Simulation summary

At the HSE06 level, sulfur replacing fluorine (S_F) in Rb2OsF2Br4 (C2/m) (substitution level 1/8) shows a substitution energy of 3.37 eV.